Calculated properties

transition-state theory on RPBE//r2SCAN+rVV10 predicts that the etch step (*NH)2(*O)SiF + HCl(g) → (*NH)2SiClF + *OH (HCl breaking the Si-O back bond; NH in place of two of the site's O neighbours) on (101) surface of α-cristobalite SiO<sub>2</sub> with a single-silanol density of 4.9 nm⁻² (1.63 nm² surface cell) (remark: r2SCAN+rVV10 missed its lab check on barriers) has a log10 of the rate of crossing the barrier in s⁻¹ (from the gas at 1 Torr, per free site, 25 °C) of -33.6, a log10 of the rate of crossing the barrier in s⁻¹ (from the gas at 1 Torr, per free site, 250 °C) of -18.2, a log10 of the rate of crossing the barrier in s⁻¹ (from the gas at 1 Torr, per free site, 600 °C) of -10.0 and a log10 of the rate constant of crossing the barrier in s⁻¹ (from the adsorbed state, 25 °C) of -25.9.

transition-state theory on HSE06-D3(BJ)//r2SCAN+rVV10 gives the reaction Si2H6(g) → Si2H5* + H* (dissociative adsorption) at the two atoms of one dimer (bare Si and bare Si) on clean silicon (001) surface with a 2×1 reconstruction (2.36 nm² surface cell) (remark: r2SCAN+rVV10 missed its lab check on barriers) a log10 of the rate of crossing the barrier in s⁻¹ (from the gas at 1 Torr, per free site, 600 °C) of 4.3, a log10 of the rate of crossing the barrier in s⁻¹ (from the gas at 1 Torr, per free site, 800 °C) of 3.8, a log10 of the rate of crossing the barrier in s⁻¹ (from the gas at 1 Torr, per free site, 1000 °C) of 3.5, a log10 of the rate constant of crossing the barrier in s⁻¹ (from the adsorbed state, 400 °C) of 10.1, a log10 of the rate constant of crossing the barrier in s⁻¹ (from the adsorbed state, 600 °C) of 10.4 and a log10 of the rate constant of crossing the barrier in s⁻¹ (from the adsorbed state, 800 °C) of 10.7.